Simulation summary

[DFT (LDA)] MgNiAl2 [Cmcm]: enthalpy of formation = -0.4 eV/atom